DFT results

A surface Mo atom (bonded to H, O and 10 Mo; 1.2 Å below the adsorbate-free surface's top heavy atom) beside reacted HexSH (split into C6H13S (on Mo) and H (on Mo)) on Mo(110)-(2×1) with 0.5 ML of O in threefold hollow sites (coverage 0.89 per nm²) was studied in RPBE ΔSCF on r2SCAN+rVV10 geometries (remark: its lab check passed, but had no case like this; other products may be lower), where its Mo 3d5/2 core-level binding energy (CLBE, Fermi-level reference, aligned to one measured peak) equals 228.02 eV and its ΔBE(Mo 3d5/2) vs. the substrate peak equals 0.12 eV.